Calculations on In₂AuAgSe₄ [I4̄2m] with r2SCAN+rVV10 yield a density of 6.45 g/cc.
With DFT (r2SCAN), we obtain for Mn2CrAl [P4/mmm] (remark: elastically unstable) a density of 5.48 g/cc.
With DFT (r2SCAN), we obtain for Ba2Mg4Zn3Al [P-4m2] a density of 3.71 g/cc.
With r2SCAN+rVV10, we obtain for C7H4BClF3KO [P21/c] a density of 1.88 g/cc.
With DFT (r2SCAN), we obtain for InZnRh [Cmcm] (remark: elastically unstable) a density of 9.42 g/cc.
With r2SCAN+U, we obtain for MnSb₂O₆Te [C2/c] a density of 5.80 g/cc.
With DFT (r2SCAN), we obtain for Mo2Co3Ga [P63/mmc] a density of 9.47 g/cc.
Calculations on Ag₃SrF₆ [Cmmm] with DFT (r2SCAN) (remark: elastically unstable) yield a density of 5.18 g/cc.